Calculated properties

According to r2SCAN+U, NaV4O10 (P21/m) has an E$_{f}$ of -2.36 eV per atom.
At the r²SCAN level, Ra$_{11}$Sb$_{4}$Se$_{5}$ (C2/m) shows an E$_{f}$ of -1.65 eV per atom.
According to r²SCAN, quadruple perovskite Mn$_{4}$Cu$_{3}$CaO$_{12}$ (Im-3) has an E$_{f}$ of -1.81 eV per atom.
At the r²SCAN level, KAu2As4 (Fddd) (no spin) shows an E$_{f}$ of -0.18 eV per atom.
According to r2SCAN+rVV10, ordered ZrI$_{0.5}$Br$_{1.5}$ (P2$_{1}$/m) has an E$_{f}$ of -1.38 eV per atom.
At the GGA-PBE level, orthorhombic RbNd2CuS4 (Cmcm, No. 63) shows an E$_{f}$ of -1.63 eV per atom.
According to GGA-PBE, Ga$_{4}$PtIr$_{3}$Y$_{2}$ (P-4m2) has an E$_{f}$ of -0.76 eV per atom.
According to r2SCAN+rVV10, PtSi$_{2}$O$_{6}$ (P4$_{2}$/mnm) has an E$_{f}$ of -2.15 eV per atom.
At the r²SCAN level, Sn$_{2}$InLa$_{2}$ (Immm) shows an E$_{f}$ of -0.75 eV per atom.
At the r2SCAN+U+rVV10 level, vanadium(II) bromide (P-3m1) shows an E$_{f}$ of -1.21 eV per atom. When VBr2 (P-3m1) is measured, the formation enthalpy is -365.3 kJ/mol (298 K).
According to vdW-DF-cx, SbAsP2Se6 (P1) (no spin) has an E$_{f}$ of -0.07 eV per atom.
At the r²SCAN level, C49 hafnium disilicide shows an E$_{f}$ of -0.56 eV per atom.
According to r²SCAN, Na2BaZnAs2 (Pmc21) has an E$_{f}$ of -0.81 eV per atom.
According to r²SCAN, neptunium diboride (P6/mmm) has an E$_{f}$ of -0.55 eV per atom.
At the r²SCAN level, Ni$_{2}$La$_{4}$O$_{9}$ (C222) shows an E$_{f}$ of -2.80 eV per atom.
According to r²SCAN, Fe$_{2}$MgAg$_{2}$S$_{5}$ (Cmc2$_{1}$) has an E$_{f}$ of -0.66 eV per atom.